Simulation summary

Crystal & System & Functional & Remark & Result \\
\hline
isolated slab with 6 metal-atom layers built from bulk P21/c HfO$_{2}$ in the (010) orientation & with 1 H2O taken up on each face per 26 Å² cell & r2SCAN+rVV10 & the same calculation in HSE06 missed its lab check; sensitive to the arrangement of H; the k-mesh can miss a band edge & ionisation energy (from the bulk band edge, face with the higher vacuum level) 7.12 eV; ionisation energy (from the bulk band edge, face with the lower vacuum level) 6.82 eV \\
isolated slab with 8 metal-atom layers built from bulk P21/c Hf$_{0.5}$Zr$_{0.5}$O$_{2}$ in the (-101) orientation & Hf and Zr in alternate planes, with 1 H2O taken up on each face per 35 Å² cell & one-shot HSE06 on r2SCAN+rVV10 orbitals and geometries & this method missed its lab check; sensitive to the arrangement of H; the k-mesh can miss a band edge & ionisation energy (from the bulk band edge, mean of both faces) 7.70 eV \\